Calculated properties

crystal	case	functional	remark	Hirshfeld spin moment of Ir [μB]	total spin magnetic moment [μB]
Ir adatom on free-standing graphene with a tetravacancy (one C and its three nearest neighbours removed)	relaxed adsorption geometry	r2SCAN+rVV10	the spin state depends on the k-mesh	0.00	0